Within r2SCAN+SOC, Cu2In (C2/c) (+2.4% biaxial strain in the (010) plane, other dimensions held) is found to have a DOS near EF (about ±0.2 eV) of 0.278 states/eV per atom, an energy relative to the unstrained structure of 12.49 meV per atom and a mean in-plane stress σ∥ (positive = tensile) of 5.207 GPa. Within DFT-LDA, Cu6 Ge1 Sn1 (P-6m2, hexagonal) is found to have a DOS near EF (about ±0.2 eV) of 0.260 states/eV per atom. rock-salt InP (Fm-3m) (-0.5% biaxial strain in the (110) plane) was studied in TASK, where its DOS near EF (about ±0.2 eV) equals 0.467 states/eV per atom and its average Fermi velocity equals 7.102 10⁵ m/s. Within hybrid DFT (HSE06), AgZrRuRh (F-43m) (on the lattice of MgZrRuRh) is found to have a DOS near EF (about ±0.2 eV) of 0.806 states/eV per atom and an average Fermi velocity of 3.902 10⁵ m/s. Within HSE12, Lu (lutetium) (P63/mmc, hexagonal) (+3% biaxial strain in the (11-20) plane) is found to have a DOS near EF (about ±0.2 eV) of 1.476 states/eV per atom, an average Fermi velocity of 3.470 10⁵ m/s, an energy relative to the unstrained structure of 10.54 meV per atom and a mean in-plane stress σ∥ (positive = tensile) of 2.108 GPa. Al1 V3 W2 (P4/mmm, tetragonal) was studied in BEEF-vdW, where its DOS near EF (about ±0.2 eV) equals 0.789 states/eV per atom. Within DFT (r2SCAN), V-phase Sc2AlSi2 (remark: doubtful) is found to have a DOS near EF (about ±0.2 eV) of 0.302 states/eV per atom. Ag1 Hf2 Ni1 (Fm-3m, cubic) was studied in OFR2, where its DOS near EF (about ±0.2 eV) equals 1.127 states/eV per atom and its average Fermi velocity equals 3.460 10⁵ m/s. Within hybrid DFT (HSE06), B20 nickel monosilicide (P213, cubic) (+2.4% uniaxial strain along [001]) is found to have a DOS near EF (about ±0.2 eV) of 0.178 states/eV per atom, an energy relative to the unstrained structure of -0.791 meV per atom and a uniaxial stress (tension positive) of 0.601 GPa. Mg2 Pb3 (R-3m, rhombohedral) (+3.6% shear strain between [0001] and [11-20]) was studied in rMS-RPBEl (remark: doubtful), where its DOS near EF (about ±0.2 eV) equals 0.475 states/eV per atom. Within BLYP, Fe3 Ni1 (Pmmm, orthorhombic) is found to have a DOS near EF (about ±0.2 eV) of 1.131 states/eV per atom, an average Fermi velocity of 2.627 10⁵ m/s, a spin polarization near EF of -55.90 % and a largest local magnetic moment (spin contribution) of 2.503 Bohr magnetons. Within HSE12s, Al2 Fe7 (P-3m1, trigonal) (+2.4% biaxial strain in the (0001) plane) is found to have a DOS near EF (about ±0.2 eV) of 0.429 states/eV per atom, a spin polarization near EF of -46.72 %, a largest local magnetic moment (spin contribution) of 3.379 Bohr magnetons, an energy relative to the unstrained structure of 4.030 meV per atom and a mean in-plane stress σ∥ (positive = tensile) of 3.671 GPa. Within DFT (PBEsol), Co4 Ir1 (I4/m, tetragonal) is found to have a DOS near EF (about ±0.2 eV) of 1.637 states/eV per atom, a spin polarization near EF of -4.69 %, a Hill shear modulus of 128.8 GPa, a Young's modulus (Voigt–Reuss–Hill average) of 320.8 GPa, an elastic stiffness c11 of 349.4 GPa and an elastic stiffness c12 of 131.4 GPa. Al2 Ga2 N3 P1 (P3m1, trigonal) was studied in hybrid DFT (HSE06), where its DOS near EF (about ±0.2 eV) equals 0.022 states/eV per atom. Ge1 Ni3 (P63/mmc, hexagonal) (on the lattice of Ni3Sn) was studied in r2SCAN+SOC, where its DOS near EF (about ±0.2 eV) equals 0.816 states/eV per atom. Within DFT-LDA, VMnGa (I4mm) is found to have a DOS near EF (about ±0.2 eV) of 1.032 states/eV per atom and an average Fermi velocity of 2.115 10⁵ m/s. NiAuIn4 (P4/mmm) was studied in DFT-LDA, where its DOS near EF (about ±0.2 eV) equals 0.350 states/eV per atom. Na2 Rh1 (Fm-3m, cubic) (at 3 GPa) was studied in SCAN, where its DOS near EF (about ±0.2 eV) equals 1.353 states/eV per atom, its average Fermi velocity equals 1.231 10⁵ m/s, its spin polarization near EF equals -86.69 % and its largest local magnetic moment (spin contribution) equals 0.807 Bohr magnetons. Within WC, Hf1 Rh1 (Cmcm, orthorhombic) is found to have a DOS near EF (about ±0.2 eV) of 0.600 states/eV per atom and an average Fermi velocity of 4.213 10⁵ m/s. Al3 Co1 Pt2 (P4/mmm, tetragonal) (-1.5% uniaxial strain along [110]) was studied in r2SCAN+SOC, where its DOS near EF (about ±0.2 eV) equals 0.379 states/eV per atom, its energy relative to the unstrained structure equals 1.915 meV per atom and its uniaxial stress (tension positive) equals -3.010 GPa. C2 Cu1 Li1 V4 (P-6m2, hexagonal) was studied in SOGGA11, where its DOS near EF (about ±0.2 eV) equals 0.856 states/eV per atom. Within DFT (r2SCAN), Al3 La1 Zn1 (I-4m2, tetragonal) is found to have a DOS near EF (about ±0.2 eV) of 0.254 states/eV per atom, a ħω_p (directional average) of 3.449 eV, a Drude plasma frequency for light polarized in the basal plane of 3.626 eV, a ħω_p,c of 3.062 eV, a ρ0λ averaged over transport directions of 26.56 10⁻¹⁶ Ω m² and a basal-plane ρλ of 24.84 10⁻¹⁶ Ω m². Ag1 Gd1 O1 (P4/nmm, tetragonal) was studied in DFT-LDA, where its DOS near EF (about ±0.2 eV) equals 0.174 states/eV per atom, its spin polarization near EF equals -14.02 % and its largest local magnetic moment (spin contribution) equals 6.855 Bohr magnetons. Ag1 Ni1 Pt1 Zn1 (I-4m2, tetragonal) was studied in HSE12, where its DOS near EF (about ±0.2 eV) equals 0.324 states/eV per atom and its average Fermi velocity equals 9.528 10⁵ m/s.